First-principles data

crystal & case & functional & remark & result \\
\hline
m-hafnium oxide & Si substitutional on Hf complexed with a Si substitutional on Hf, charge -1, spin 1/2, about C1 symmetry, nucleus: Si with 3 O at 1.67 to 1.70 Å, part of the defect and with the most spin & DD-PBE0 on HSE06 geometries & this charge is never the stable one; the isotropic part lacks core polarization & Si-29 contact hyperfine constant -1646 MHz; anisotropic ²⁹Si hyperfine constant b (A∥ = a + 2b) -58.9 MHz \\
amorphous Ga$_{2}$O$_{3}$ & Ga atom (bonded to 4 O; 3.85 Å from the defect) at an O vacancy (charge +2; the missing O was bonded to 3 Ga; nearest metals Ga at 2.1 Å, Ga at 2.2 Å, Ga at 3.0 Å, Ga at 3.1 Å and Ga at 3.3 Å) & DFT-r2SCAN & not checked against measurements; a learned potential made the glass; without the cell's charged background, about 0.2 eV higher per unit of positive charge; with the core hole its sign may differ & initial-state Ga 1s core-level binding energy shift relative to the Ga average in the defect-free film 0.56 eV; change in the atom's initial-state Ga 1s binding energy on introducing the defect 0.62 eV \\